Q: What does vdW-DF2 give for a two-dimensional (2D) nanosheet of VZrS₂Se₂ (Pm) (2 layers thick)?
A: The calculated band gap is 0.0 eV.